Simulation summary

Li2CaO2 in P-3m1 by an optimally tuned hybrid => calculated band gap 7.80 eV